{"compound": "low-density a-InGaZnO4 model with ρ = 5.53 g·cm⁻³", "system": "Zn atom (neighbours O at 2.04, 2.12, 2.24 and 2.25 Å; H at 1.64 Å; nearest metal Ga at 2.92 Å; 1.64 Å from the defect) at interstitial H (charge -1; as H on metal; nearest metals Zn at 1.6 Å, Ga at 2.0 Å, Zn at 3.0 Å, Zn at 3.1 Å and In at 3.2 Å)", "method": "HSE06 on r2SCAN geometries", "remark": "such values missed their lab check; a learned potential made the glass; usually not the lowest form at this charge", "⁶⁷Zn NMR quadrupolar coupling parameter C_Q [MHz]": -23.8, "quadrupole asymmetry parameter η": 0.30}